## Bi2Al2As3Br3, 2D form
rVV10 results
remark: doubtful
conduction band minimum below the vacuum level: 4.40 eV

## calcium oxide
PBE+D3 results
electron effective mass m*: 0.56 m0
experimental value: CaO (phase not stated): electron mass 0.5 m_e (700 K, Hall mobility)

## strontium lead tin oxide SrPbSn2O6 (I-42m)
DFT-PBEsol results
electron effective mass m*: 0.43 m0

## cobalt platinum silicide CoPtSi2 (Pmn21)
DFT-PBE results
average DOS within approximately ±0.2 eV of the Fermi level: 0.216 states/eV per atom

## GaAl2AsSb2 (Pm), +2.25% shear strain between [010] and [100]
PW91 results
calculated Eg: 0.33 eV

## scandium lead niobium oxide ScPb2NbO6 (Amm2)
MACE-MPA-0 (machine-learned potential) results
lowest zone-center optical phonon frequency (negative if imaginary): 42.47 cm^-1

## Mg2AgCd (Fm-3m), at 8 GPa
revPBE+D3(BJ) results
atomic volume: 16.5 Å³ per atom

## cubic cesium tin chloride (Pm-3m)
MS2 results
compression modulus: 24 GPa